Computed values

| compound | space group | system | theory | remark | result |
|---|---|---|---|---|---|
| hexagonal Pd2Cu | P6_3/mmc, No. 194 | - | LDA+SOC | - | density of states within about 0.2 eV of the Fermi energy 1.092 states/eV per atom |
| rhombohedral B2PSb | R3m, No. 160 | +1.5% [0001] uniaxial strain | PET-OMat-S+D3(BJ) (machine-learned potential) | - | volume 14.8 Å³/atom |
| tetragonal Ca2AgIn | P4/mmm, No. 123 | - | DFT (LDA) | - | enthalpy of formation -0.43 eV atom⁻¹ |
| cubic Rb2CaCdF6 | Fm-3m, No. 225 | - | DFT (r2SCAN) | - | unit-cell parameter a 8.863 Å; theoretical density 4.173 g/cm^3; mean distance to the closest neighbouring atom 2.398 Å |
| trigonal Mg6Rh2Pd | P-3m1, No. 164 | - | DFT (r2SCAN) | - | electron-phonon resistivity at 300 K 6.8 μΩ-cm |
| orthorhombic ZrNi5 | Cmmm, No. 65 | - | hybrid DFT (HSE06) | - | lowest zone-center optical phonon frequency (negative if imaginary) 133.9 cm-1 |
| TiPd2 | I4/mmm | - | r2SCAN+D3(BJ)-ATM | - | enthalpy of formation -0.65 eV atom⁻¹ |
| tetragonal AgMg2GaO4 | I-42m, No. 121 | - | LAK | doubtful: it includes the strain energy of another functional's geometry | enthalpy of formation -2.20 eV atom⁻¹ |
| trigonal SiGe4C | P3m1, No. 156 | - | DFT (PBEsol) | - | density of states within about 0.2 eV of the Fermi energy 0.099 states/eV per atom; VRH shear modulus G 54.55 GPa; polycrystalline Young's modulus (Hill) 135.5 GPa; c11 154.7 GPa; c12 53.85 GPa; c13 42.18 GPa |
| FeAsF6 | R-3 | - | DFT (PBEsol) | not the ground state; without LO-TO splitting | maximum zone-center phonon frequency (no LO-TO splitting) 538 cm-1 |
| KBeSb | P-6m2 | - | MN12-L | - | harmonic mean of the directional hole effective masses 0.320 m0 |
| monoclinic Fe6Co3SiGe2 | C2/m, No. 12 | - | DFT (r2SCAN) | - | enthalpy of formation -0.10 eV atom⁻¹ |
| tetragonal CaPtSn2Si | I4mm, No. 107 | - | DFT (PBEsol) | - | lowest zone-center optical phonon frequency (negative if imaginary) 76.73 cm-1 |
| orthorhombic In4GaPAs4 | Imm2, No. 44 | -2.4% strain along the [010] axis, no transverse cell relaxation | DFT (PBEsol) | - | lowest zone-center optical phonon frequency (negative if imaginary) 40.88 cm-1 |
| tetragonal BeHgGeS4 | I-4, No. 82 | - | v2-sregTM | doubtful | harmonic mean of the directional hole effective masses 0.462 m0 |
| rhombohedral AcGaF6 | R-3m, No. 166 | P = 4 GPa | DFT (r2SCAN) | without LO-TO splitting | maximum zone-center phonon frequency (no LO-TO splitting) 608 cm-1 |